Simulation summary

| crystal | symmetry | case | functional | theoretical bandgap energy [eV] |
|---|---|---|---|---|
| Mn2Se3 | R-3, No. 148 | - | hybrid DFT (HSE06) | 0.00 |
| In2NAs | R3m, No. 160 | on the lattice of In2NSb | DFT (r2SCAN) | 0.00 |
| manganese diselenide | R-3m, No. 166 | - | r2SCAN+rVV10 | 0.00 |
| MnFeCo2Ni4 | Pmm2, No. 25 | -4.5% biaxial strain in the (001) plane | DFT (r2SCAN) | 0.00 |